Compound & Space group & Case & Method & Remark & e²qQ/h of ²⁷Al [MHz] & Atomic spin population (Voronoi partitioning) [electrons] \\
\hline
wurtzite AlN & P63mc & B on Al's site next to a vacancy of N, charge +2, spin 1/2, about Cs symmetry, nucleus: Al with 3 N at 1.82 to 1.83 Å, 3.45 Å from the atom with the most spin & PBEsol on HSE06 geometries & - & 26.5 & 0.134 \\
theta-Al2O3 & C2/m & F on O's site next to Mg on Al's site, charge -1, spin 1/2, on the O site with 3 Al at a mean 1.83 Å and the Al site with 6 O at a mean 1.93 Å, about C1 symmetry, nucleus: Al with 6 O at 1.78 to 2.04 Å, 3.23 Å from the atom with the most spin & PBEsol on HSE06 geometries & this charge is never the stable one & -7.68 & 0.014 \\